Calculated properties

Calculations on dmap adsorbed on Ni/Si-terminated NiSi(111) precovered with 13.0 Si per nm² (1.54 nm² cell, dmap: 1-dimethylamino-2-propoxide) with rev-vdW-DF2 (remark: the search may have missed a lower arrangement of the layer) yield a shortest O-Si distance (adsorbate O, surface Si) of 1.69 angstrom, a shortest N-Si distance (adsorbate N, surface Si) of 2.21 angstrom, an intramolecular C–C bond length of the adsorbed species of 1.53 angstrom, an intra-adsorbate C–O bond length of 1.42 angstrom and a longest C–N bond in the adsorbed species of 1.50 angstrom.